Simulation summary

* silicon (111) terminated atop every surface silicon atom by hydrogen, with 5.2 hydrogen per nm² exchanged for bromine, one impact of a neutral 25 eV Ar atom, incidence normal to the surface, impact site 0.1 Å from the uppermost Si atom, passing 0.11 Å from H sitting 1.5 Å above the top and 0.10 Å from Si sitting at the top, target at 0 K: r2SCAN molecular dynamics (remark: one trajectory, not a mean) kinetic energy of the atoms that stay (at the run's end, after 367 fs) 6.06 eV, gain in potential energy (at the run's end, after 367 fs) 9.00 eV, energy carried off by the damping that stands for the surrounding solid (at the run's end, after 367 fs) 7.58 eV
* (100) face of TiN with no adsorbed species, one impact of a neutral 25 eV Cl atom, incident along the normal, aimed at a point 0.1 Å from the highest Ti atom, on a line that passes 0.10 Å from Ti 0.2 Å below the top and 0.10 Å from N 2.2 Å below the top, slab at 0 K: r2SCAN molecular dynamics (remark: one trajectory, not a mean) kinetic energy of the atoms that stay (at the run's end, after 228 fs) 8.50 eV, gain in potential energy (at the run's end, after 228 fs) 8.07 eV, energy carried off by the damping that stands for the surrounding solid (at the run's end, after 228 fs) 6.65 eV